First-principles data

MgO (Fm-3m), Al on Mg's site next to N on O's site, charge +1, spin 1/2, about C2v symmetry, nucleus: Mg with 5 O at 2.05 to 2.13 Å and 1 N at 2.16 Å, 2.16 Å from the atom with the most spin, mean of 4 alike | HSE06 (remark: the isotropic part lacks core polarization) | ²⁵Mg A-tensor eigenvalue closest to zero 0.28 MHz | ²⁵Mg principal hyperfine coupling constant of intermediate magnitude 0.30 MHz | ²⁵Mg principal hyperfine coupling constant of largest magnitude -2.91 MHz